Simulation summary

ZrRhIr2PdAu (C2/m), (001) surface; r2SCAN; adsorption energy of intact H2O (r²SCAN) -0.35 eV
MgNi2Pt9Zn4 (Pmmm), (101) slab; r2SCAN; adsorption energy of intact H2O (r²SCAN) -0.80 eV
Zr12Pb5C8 (P63/mmc), (0001) slab; r2SCAN; adsorption energy of intact H2O (r²SCAN) -0.10 eV
AlZr3N2 (P63/mmc), (10-10) surface; r2SCAN; adsorption energy of intact H2O (r²SCAN) -0.84 eV
MgIrGe (Pnma), (101) slab; r2SCAN; adsorption energy of intact H2O (r²SCAN) -1.13 eV
In3Zr6N4 (P-6m2), (0001) slab; r2SCAN; adsorption energy of intact H2O (r²SCAN) -0.29 eV
Pd6AuAl (P4/mmm), (112) slab; r2SCAN; adsorption energy of intact H2O (r²SCAN) -0.47 eV
Ti13Sn8N7 (R3m), (0001) slab; r2SCAN; adsorption energy of intact H2O (r²SCAN) -0.10 eV
Au9Ti24N16 (Cm), (001) slab; r2SCAN; adsorption energy of intact H2O (r²SCAN) -0.27 eV
Hf3Au2N2 (R-3m), (0001) slab; r2SCAN; adsorption energy of intact H2O (r²SCAN) -0.30 eV
Bi4SeS2 (R-3m), (0001) slab; r2SCAN; adsorption energy of intact H2O (r²SCAN) -0.21 eV
MnBr3 (Fddd), (111) slab; r2SCAN; adsorption energy of intact H2O (r²SCAN) -0.66 eV
Ta6Nb5V3B8C8 (Cm), (100) slab; r2SCAN; adsorption energy of intact H2O (r²SCAN) -0.60 eV
Hf2TiAu2C2 (R-3m), (0001) slab; r2SCAN; adsorption energy of intact H2O (r²SCAN) -0.28 eV
Ti3Au2C2 (P63mc), (0001) slab; r2SCAN; adsorption energy of intact H2O (r²SCAN) -0.25 eV
MgCdZn3O5 (Pna21), (100) slab; r2SCAN; adsorption energy of intact H2O (r²SCAN) -1.12 eV